DFT results

AlCTiW (P63mc, #186) by GGA-PBEsol -> wavenumber of the lowest-lying optical phonon at the Brillouin zone centre (negative if imaginary) 70.73 cm^-1, basal-plane ρ_e-ph at 300 K 16.37 uOhm cm, c-axis resistivity due to electron-phonon scattering at 300 K 68.99 uOhm cm, λ_e-ph 0.320, average distance an electron travels between collisions at 300 K 7.492 nm